Computed values

Q: What does r²SCAN give for AlS<sub>2</sub>Sc<sub>4</sub>Se (P2/m)?
A: The electronic density of states near the Fermi level (within about 0.4 eV) is 0.406 states/eV per atom.

Q: What does PBEsol give for the neutral Ge self-interstitial in FeGeNi<sub>2</sub>O<sub>6</sub> (R3) (40-atom supercell) (remark: doubtful)?
A: The electronic density of states near the Fermi level (within about 0.4 eV) is 0.435 states/eV per atom, the spin polarization around the Fermi energy is -35.68 %, the net μ<sub>spin</sub> per cell is 29.61 Bohr magnetons and the maximum local spin moment is 3.695 Bohr magnetons.